Simulation summary

Task: estimate the ωB97M-V//r²SCAN+rVV10 result for the reaction O-Zr(C5H5)(NMe2)2* + H → O-Zr(C5H5)(NMe2)* + HNMe2 (ligand's removal by a hydrogen atom; following O-H* + ZrCp(NMe2)3 → O-Zr(C5H5)(NMe2)2* + HNMe2; the grafted Zr is bonded to one O of the surface) on α-cristobalite SiO$_{2}$(101) surface with a single-silanol density of 4.9 nm⁻² (cell cross-section 1.63 nm² parallel to the surface) (remark: not checked against measurements).
Answer: reaction energy at the most stable site found, from separated reactants to separated products -0.72 eV

Q: What does rev-vdW-DF2 give for the reaction H2* → 2 H* on Si/Ti-terminated C54-TiSi2(131) (axes a < b < c) (remark: not checked against measurements)?
A: The reaction energy with each species adsorbed separately is -0.09 eV.

Q: What does r²SCAN+rVV10//rev-vdW-DF2 give for the reaction Rh(Me-amd)* + O* → Rh* + CH3NC(CH3)(O)NCH3* on Rh(111) (Me-amd: N,N'-dimethylacetamidinate) (remark: this method puts whole depositions too far uphill; the slab's lower magnetic state isn't used)?
A: The reaction energy with each species adsorbed separately is 1.05 eV.

Q: What does rev-vdW-DF2 give for the reaction Ru(C6H6)* → Ru(cyclo[CCHCHCHCHCH])* + H* on Ru(10-15) (remark: this method puts whole depositions too far uphill)?
A: The reaction energy with each species adsorbed separately is 0.02 eV.

Q: What does ωB97M-V//r²SCAN+rVV10 give for the etch step (*Si)3SiCl + Cl2(g) → (*Si)2SiCl2 + *SiCl (Cl2 breaking the Si-Si back bond) on Si(111) covered by 1 ML Cl (one per top Si atom) (simulation cell with a 1.15 nm² cross-section parallel to the surface) (remark: not checked against measurements; an adsorbed atom ends beneath the surface)?
A: The product energy relative to the isolated reactants, at the most favourable site found is 0.36 eV.

Task: estimate the RPBE//rev-vdW-DF2 result for Cl atom transfer from adsorbed AlH$_{3}$Cl to the Al-terminated Al$_{3}$Ta(110) surface, leaving AlH$_{3}$* (remark: this method puts whole depositions too far uphill).
Answer: reaction energy with each species adsorbed separately -0.10 eV

Q: What does RPBE//rev-vdW-DF2 give for the bond scission of adsorbed CH$_{3}$CH$_{2}$NHCH$_{3}$ that gives CH$_{3}$NHCH$_{2}$CH$_{2}$* and H* on nickel (111) (remark: not checked against measurements)?
A: The reaction energy with each species adsorbed separately is 0.34 eV.

Task: estimate the optB88-vdW//r²SCAN+rVV10 result for the reaction [CH3O]* + Hf(NMe2)4 → NMe2* + [CH3O]Hf(NMe2)3 (Hf(NMe2)4 = tetrakis(dimethylamido)hafnium) at a full inhibitor layer of trimethoxy(propyl)silane (bound by Si(nPr)(OMe)3 → SiC5H13O2* + CH3O*; 1.7 per nm²) on bare TiN(100) surface (cell footprint 1.78 nm²) (remark: not checked against measurements; other bonds change too; the separated products may be too high).
Answer: reaction energy from the separated reactants to the separated products 0.67 eV

Task: estimate the optB88-vdW//rev-vdW-DF2 result for the reaction Al(acac)Cl* → Al(acac)* + Cl* on Al-terminated RuAl(100) (acac: acetylacetonate) (remark: this method puts whole depositions too far uphill).
Answer: reaction energy with each species adsorbed separately 0.52 eV

Task: estimate the HSE06-D3(BJ)//r²SCAN+rVV10 result for the reaction ZnEt2 → ZnEt* + Et* (dissociative adsorption) on bare β-Si3N4(0001) (1.50 nm² cell) (remark: not checked against measurements).
Answer: final-state energy referenced to the separated reactants -4.28 eV and reaction energy (from the separated reactants to the product, at the best site found) -4.37 eV

Q: What does optB88-vdW//rev-vdW-DF2 give for the elementary step SiIOC(CH$_{3}$)(CHC(CH$_{3}$)(O))* → SiOC(CH$_{3}$)(CHC(CH$_{3}$)(O))* + I* over the Ni/Si-terminated NiSi(111) slab (remark: not checked against measurements; the surface itself rearranges)?
A: The reaction energy with each species adsorbed separately is -0.40 eV.

Task: estimate the r²SCAN+rVV10//rev-vdW-DF2 result for the reaction NiHCl* + H* → NiCl* + H2* on Al/Ni-terminated NiAl(110) (remark: this method puts whole depositions too far uphill).
Answer: reaction energy with each species adsorbed separately 0.99 eV

Task: estimate the r²SCAN+rVV10 result for the reaction Ru(EtCp)2 → C14H17Ru* + H* (dissociative adsorption) on bare Ir(111) (1.02 nm² cell) (remark: not checked against measurements).
Answer: energy change from the separated reactants to the product, at the best site located -1.31 eV

Task: estimate the RPBE//rev-vdW-DF2 result for loss of one H atom from adsorbed CH$_{2}$C to the surface, forming CHC* and H*, on Si-terminated WSi$_{2}$(112) in the tetragonal phase (remark: not checked against measurements; the surface itself rearranges).
Answer: reaction energy with each species adsorbed separately -0.24 eV

Q: What does rev-vdW-DF2//r²SCAN+rVV10 give for the reaction [C4H9S]* + TaCl5 → Cl* + [C4H9S]TaCl4* at a full inhibitor layer of butanethiol (bound by BuSH → C4H9S* + ½ H2; 5.9 per nm²), less one molecule per cell, on bare molybdenum(110) (cell footprint 1.54 nm²) (remark: not checked against measurements; other bonds change too; the separated products may be too high)?
A: The reaction energy from the separated reactants to the separated products is 1.39 eV.

Q: What does rev-vdW-DF2 on r²SCAN+rVV10 geometries give for the reaction Si-N + H2O → Si-OH + H-N of one molecule with one Si-N bond in a-Hf$_{2}$Si$_{2}$O$_{5}$N$_{2}$ (for one typical Si–N bond of length 1.7 Å, Si bound to 2 O and 2 N, departing N bound to 3 Si, Si–N–Si angles of 122° and 123° to this bond) (remark: the same calculation in r2SCAN+rVV10 missed its lab check on reaction energies; a learned potential made the glass; other bonds change too; the search is unsure in glasses with a metal; the attacked bond doesn't fully break)?
A: The energy of reaction from the separated gas molecule and glass, negative when energetically favored is 0.31 eV.

Task: estimate the rev-vdW-DF2 on r²SCAN+rVV10 geometries result for the reaction B-C + HF → B-F + H-C of one molecule with one B-C bond in a-SiBCN containing 8 at.% H (Si$_{28}$B$_{24}$N$_{54}$C$_{8}$H$_{10}$ cell) (local environment of one bond selected as typical: 1.61 Å long, 2 N and 1 C on the attacked B, 1 B and 3 Si on the outgoing C, whose other bonds lie at 102°, 110° and 132° to it) (remark: the same calculation in r2SCAN+rVV10 missed its lab check on reaction energies; the glass is a bond-switching model; this glass's gap and easiest reactions may be those of defects).
Answer: energy of reaction from the separated gas molecule and glass, negative when energetically favored -0.93 eV

Task: estimate the r²SCAN+rVV10 result for the reaction MoF6 → MoF5* + F* at a full inhibitor layer of 3-hexyne (bound by hexyne → C6H9* + ½ H2; 3.4 per nm²), less one molecule per cell, on bare tungsten(110) (cell footprint 1.48 nm²) (remark: not checked against measurements).
Answer: ΔE, separated reactants → adsorbed products -4.86 eV

Task: estimate the HSE06-D3(BJ)//r²SCAN+rVV10 result for the reaction [C5H7O2]* + Mo(cht)(CO)3 → [C5H7O2]Mo(cht)(CO)2* + CO (Mo(cht)(CO)3 = tricarbonyl(cycloheptatriene)molybdenum) at a full inhibitor layer of acetylacetone (enol) (bound by Hacac + OH* → C5H7O2* + H2O; 3.6 per nm²) on amorphous Al2O3 with 7.2 OH per nm² (1.11 nm² cell) (remark: not checked against measurements; one patch of a glass that a learned potential made; the slab has a lower form).
Answer: ΔE, separated reactants → adsorbed products 0.88 eV

Task: estimate the rev-vdW-DF2//r²SCAN+rVV10 result for the reaction Hf(NMe2)4 → Hf(NMe2)3* + NMe2* (Hf(NMe2)4 = tetrakis(dimethylamido)hafnium) at a full inhibitor layer of pyrrole (bound by pyrrole → C4H4N* + ½ H2; 4.0 per nm²), less one molecule per cell, on bare copper(111) (cell footprint 1.48 nm²) (remark: not checked against measurements; the inhibitors move aside, over an unknown barrier).
Answer: ΔE, separated reactants → adsorbed products -1.13 eV

Q: What does HSE06-D3(BJ)//r²SCAN+rVV10 give for the reaction O-H* + Hf(NMe2)4 → O-Hf(NMe2)3* + HNMe2 (Hf(NMe2)4 = tetrakis(dimethylamido)hafnium) at a full inhibitor layer of acetylacetone (enol) (bound by Hacac + OH* → C5H7O2* + H2O; 3.3 per nm²) on amorphous HfO$_{2}$ film surface with an areal OH density of 6.7/nm² (cell footprint 1.19 nm²) (remark: not checked against measurements; a surface atom is drawn up, over an unknown barrier; one patch of a glass that a learned potential made)?
A: The ΔE, separated reactants → adsorbed products is 0.47 eV and the reaction energy from the separated reactants to the separated products is 0.52 eV.

Q: What does r²SCAN+rVV10 give for the reaction O-H* + Si2H6 → O-SiH2(SiH3)* + H2 on amorphous Si$_{2}$N$_{2}$O with surface coverages of 1.7 nm⁻² for NH$_{2}$, 3.4 nm⁻² for OH and 3.4 nm⁻² for NH (cell footprint 1.18 nm²) (remark: not checked against measurements; its edge-sharing tetrahedra may be unusually reactive; one patch of a glass that a learned potential made; the slab has a lower form)?
A: The ΔE, separated reactants → adsorbed products is -0.96 eV and the reaction energy from the separated reactants to the separated products is -0.99 eV.

Task: estimate the PBE0-D3(BJ) on r²SCAN+rVV10 geometries result for the reaction P=O + HF → P(F)-OH of one molecule with one P=O bond in borophosphosilicate glass (Si$_{28}$B$_{6}$P$_{4}$O$_{75}$, B:P:Si = 3:2:14) (at one representative 1.45 Å bond, attacked P with P–O bond lengths of 1.45, 1.54, 1.57 and 1.60 Å, double-bonded O bound to 1 P) (remark: the same calculation in r2SCAN+rVV10 missed its lab check on reaction energies; the glass is a bond-switching model).
Answer: energy of reaction from the separated gas molecule and glass, negative when energetically favored -0.07 eV

Q: What does optB88-vdW//rev-vdW-DF2 give for the reaction SiCH3* → CH3* + Si* on Al-terminated θ-CuAl2(001) (remark: not checked against measurements)?
A: The reaction energy with each species adsorbed separately is -0.13 eV.